Simulation summary

An Al dopant on a Ga site (site 2 of 3) in Y2Pt3PdGa4 (space group C222, No. 21) (on 1 of 12 sublattice sites) was studied in DFT-LDA, where its average DOS within approximately ±0.4 eV of the Fermi level equals 0.553 states/eV per atom.
Within r2SCAN+SOC, a Sc dopant on an Y site in Y2Rh2In (space group C2/m, No. 12) (on 1 of 12 sublattice sites) is found to have an average DOS within approximately ±0.4 eV of the Fermi level of 0.605 states/eV per atom.
Ni5InTe (space group P4/mmm, No. 123) was studied in rev-vdW-DF2, where its average DOS within approximately ±0.4 eV of the Fermi level equals 0.619 states/eV per atom.
A neutral S vacancy in Zr2S (space group P63/mmc) (24-atom cell) was studied in r²SCAN, where its average DOS within approximately ±0.4 eV of the Fermi level equals 0.559 states/eV per atom.
A neutral Rh vacancy (next to 12 Rh) in RuRh7 (space group Fm-3m) (32-atom cell) was studied in HSE, where its average DOS within approximately ±0.4 eV of the Fermi level equals 0.937 states/eV per atom.
Within GGA-PBEsol, MgRuO4 (space group P2/c, No. 13) is found to have an average DOS within approximately ±0.4 eV of the Fermi level of 0.618 states/eV per atom.
ZrCoGa2 (space group Cmcm, No. 63) was studied in HISS, where its average DOS within approximately ±0.4 eV of the Fermi level equals 0.405 states/eV per atom.
Within GGA-PBEsol, a neutral C interstitial in BaSr2Mg (space group C2/m) (32-atom cell) is found to have an average DOS within approximately ±0.4 eV of the Fermi level of 1.148 states/eV per atom.
Within GGA-PBEsol, Pb substituting for Bi in Sr5Ga5Bi (space group P-6m2) (1 in 4) is found to have an average DOS within approximately ±0.4 eV of the Fermi level of 0.311 states/eV per atom.
Within GGA-PBEsol, a P dopant on an As site (next to 6 Os and 3 Zr) in ZrOsAs (space group P31m, No. 157) (on 1 of 9 sublattice sites) is found to have an average DOS within approximately ±0.4 eV of the Fermi level of 0.489 states/eV per atom.
Within MS-B86bl, a neutral H interstitial in AuCu7Sn8 (space group P2/m) (32-atom cell) is found to have an average DOS within approximately ±0.4 eV of the Fermi level of 0.321 states/eV per atom.
An In dopant on an Au site (site 3 of 4) in Au4Ga3Sb3 (space group P3m1, No. 156) (on 1 of 12 sublattice sites) was studied in AM05, where its average DOS within approximately ±0.4 eV of the Fermi level equals 0.382 states/eV per atom.
Within HSE, a Bi dopant on a S site (next to 2 Cu and 2 Ge) in Cu2GeS3 (space group Imm2, No. 44) (on 1 of 15 sublattice sites) is found to have an average DOS within approximately ±0.4 eV of the Fermi level of 0.101 states/eV per atom.
An As dopant on a Si site (5-fold site) in Ca2Pt4GaSi3 (space group C222, No. 21) (on 1 of 9 sublattice sites) was studied in optPBE-vdW, where its average DOS within approximately ±0.4 eV of the Fermi level equals 0.415 states/eV per atom.
U2Ir2In (space group P4/mbm, No. 127) was studied in rVV10, where its average DOS within approximately ±0.4 eV of the Fermi level equals 2.068 states/eV per atom, its spin polarization near the Fermi level equals 52.86 % and its largest on-site spin moment equals 1.414 μB.
Co7Pt (space group Fm-3m, No. 225) was studied in DFT-LDA, where its average DOS within approximately ±0.4 eV of the Fermi level equals 1.276 states/eV per atom, its spin polarization near the Fermi level equals -54.62 % and its largest on-site spin moment equals 1.791 μB.